First-principles data

At the vdW-DF3-opt2 level, trigonal Ga₄Si₂As₂TeSe₃ (P3m1) shows a ρ of 4.70 g/cm^3.